First-principles data

Ta₄FeGa (P4/mcc, tetragonal) by DFT (r2SCAN) => formation enthalpy -0.16 eV per atom
Fe7Al (I4/mmm) by DFT (r2SCAN) => formation enthalpy -0.10 eV per atom
Nb₃Al₂C (P4₁32, cubic) by DFT (r2SCAN) => formation enthalpy -0.56 eV per atom
BiMgNi₂O₆ (R3, rhombohedral) by r²SCAN+rVV10 => formation enthalpy -1.48 eV per atom
aluminum arsenate (AlAsO₄) (P3₁21, trigonal) by DFT (r2SCAN) => formation enthalpy -2.17 eV per atom [observed: formation enthalpy = -1431.1 kJ/mol (298.15 K)]
Mn₃Co₄Al (I4/mmm, tetragonal) by DFT (r2SCAN) => formation enthalpy -0.23 eV per atom
Ti2CS (P63/mmc) by DFT (r2SCAN) => formation enthalpy -1.43 eV per atom
Co₃InSn₂ (P-6m2, hexagonal) by DFT (r2SCAN) => formation enthalpy 0.06 eV per atom
SbTe (P-3m1, trigonal) by r²SCAN+rVV10 => formation enthalpy -0.11 eV per atom
V₅C₂ (C2/c, monoclinic) by DFT (r2SCAN) => formation enthalpy -0.45 eV per atom
Hf₂Mn₃Ni (R-3m, rhombohedral) by DFT (r2SCAN) => formation enthalpy -0.26 eV per atom
Nb₆FePt (Pm-3, cubic) by r²SCAN+rVV10 => formation enthalpy -0.23 eV per atom
Y₃CrC₃ (Cmcm, orthorhombic) by DFT (PBEsol) => formation enthalpy -0.36 eV per atom
Mn₂Fe₃Al₄ (I4/mmm, tetragonal) by DFT (r2SCAN) => formation enthalpy -0.18 eV per atom
ZrIn₃ (I4/mmm, tetragonal) by DFT (r2SCAN) => formation enthalpy -0.34 eV per atom
SrCd4Sn2 (Cmmm) by DFT (r2SCAN) => formation enthalpy -0.25 eV per atom